DFT results

When an O atom (neighbours Ga at 1.88 Å (which has 4 O), In at 2.17 Å (5 O), In at 2.19 Å (6 O), In at 2.29 Å (6 O)) in amorphous In-Ga oxide (In:Ga = 3:1) (defect-free, quenched sample 5, 1 eV broadening, energy scale calibrated to ZnO's measured peak) is calculated with r²SCAN with half a core hole (remark: such values missed their lab check; a learned potential made the glass), the onset of the O K-edge absorption (where the cross-section reaches 0.25 Mb) is 532.39 eV, the centroid of the O K-edge absorption (over 528 to 548 eV) is 538.71 eV, the peak energy of the O K-edge absorption (1st of 2 peaks) is 534.3 eV and the peak energy of the O K-edge absorption (2nd of 2 peaks) is 538.2 eV.

When an O atom (neighbours Zn at 1.93 Å (which has 4 O), Zn at 1.95 Å (5 O), In at 2.05 Å (5 O)) in In-Ga-Zn oxide (amorphous, 2:1:3 metal atomic ratio) (quenched structure 4, no defects, broadening of 1 eV, energy axis shifted so the ZnO peak matches experiment) is calculated with r²SCAN with a full core hole (remark: such values missed their lab check; a learned potential made the glass), the onset of the O K-edge absorption (where the cross-section reaches 0.25 Mb) is 531.52 eV, the centroid of the O K-edge absorption (over 528 to 548 eV) is 538.25 eV, the peak energy of the O K-edge absorption (1st of 3 peaks) is 534.6 eV, the peak energy of the O K-edge absorption (2nd of 3 peaks) is 536.8 eV and the peak energy of the O K-edge absorption (3rd of 3 peaks) is 540.0 eV.

We ran LAK with a full core hole on r²SCAN geometries on an O atom (of a hydroxyl; neighbours Ga at 1.85 Å (which has 4 O), Zn at 2.01 Å (5 O); H at 0.966 Å; 0.97 Å from the defect) at interstitial H (charge +1; as a hydroxyl; nearest metals Ga at 2.5 Å, Zn at 2.6 Å, Ga at 2.8 Å, Ga at 3.4 Å and Zn at 3.5 Å) in amorphous gallium zinc oxide with an atomic Ga:Zn ratio of 5:1 (broadened by 1 eV, energy scale aligned to the experimental peak of ZnO) (remark: such values missed their lab check; a learned potential made the glass; includes a lasting rearrangement of the glass) and found that its onset of the O K-edge absorption (where the cross-section reaches 0.25 Mb) is 533.76 eV, its centroid of the O K-edge absorption (over 528 to 548 eV) is 539.55 eV, its peak energy of the O K-edge absorption (1st of 4 peaks) is 535.3 eV, its peak energy of the O K-edge absorption (2nd of 4 peaks) is 537.1 eV, its peak energy of the O K-edge absorption (3rd of 4 peaks) is 544.2 eV and its peak energy of the O K-edge absorption (4th of 4 peaks) is 547.1 eV.

We ran r²SCAN with a full core hole on the O atom (of those within 4 Å) whose 1s level changes most at an O vacancy (charge +2) in amorphous indium zinc oxide with an atomic In:Zn ratio of 1:5 (remark: such values missed their lab check; a learned potential made the glass; some sites aren't minima in HSE06; some sites include a lasting rearrangement of the glass) and found that its onset of the O K-edge absorption (where the cross-section reaches 0.25 Mb, with 1 eV broadening, calibrated to ZnO's measured peak, mean over 25 sites) is 531.74 eV, its onset of the O K-edge absorption (where the cross-section reaches 0.25 Mb, with 1 eV broadening, calibrated to ZnO's measured peak, lowest of 25 sites) is 530.27 eV, its onset of the O K-edge absorption (where the cross-section reaches 0.25 Mb, with 1 eV broadening, calibrated to ZnO's measured peak, highest of 25 sites) is 532.29 eV, its scatter (1σ) of the onset of the O K-edge absorption (over 25 sites) is 0.42 eV, its onset of the O K-edge absorption (where the cross-section reaches 0.25 Mb, with 1 eV broadening, calibrated to ZnO's measured peak, mean over the 3 sites where it's bonded to 2 In and 2 Zn) is 531.57 eV and its onset of the O K-edge absorption (where the cross-section reaches 0.25 Mb, with 1 eV broadening, calibrated to ZnO's measured peak, mean over the 11 sites where it's bonded to 1 In and 3 Zn) is 531.60 eV.